Calculated properties

Q: What does SevenNet-0 (machine-learned potential) give for a La_Ti center (15-fold site) in Ti5Sn3 (space group P63/mcm) (1/20 substitution)?
A: The substitution energy is 0.1 eV.

Task: estimate the hybrid DFT (HSE06) result for an O_i× center in Cs2ZrSe3 (space group Cmcm) (24-site supercell).
Answer: displacement d_max of the most displaced host atom 0.584 Å

Task: estimate the GAM result for the (10-11) surface of LiSnAs (space group R-3m) (7.2 Å film).
Answer: valence band maximum below the vacuum level 3.6 eV

Task: estimate the hybrid DFT (HSE06) result for a (10-10) film of VAl5 (about 13 Å thick ({11-20} on the underlying hexagonal axes), with In for the outermost Al) (remark: doubtful).
Answer: work function 4.0 eV

Task: estimate the AM05 result for a Ga_Ge center in YAlGeO5 (space group Pbam) (1/4 substitution).
Answer: M_tot per cell 0.993 Bohr magnetons and highest spin magnetic moment among all atomic sites 0.156 Bohr magnetons

Q: What does DFT-PBEsol give for Tl2TeCl2Br4 (space group C2/m) (remark: without LO-TO splitting)?
A: The highest Γ-point phonon frequency is 254 cm^-1.

Task: estimate the DFT-PBEsol result for a (100) slab of YNbSn (space group P4/nmm) (8.3 Å thick layer).
Answer: surface energy 1.6 J/m^2

Task: estimate the hybrid DFT (HSE06) result for Sr2PbO4-type cadmium stannate.
Answer: calculated largest gap near E_F 2.070 eV and calculated energy separation between the highest filled and lowest empty states 2.070 eV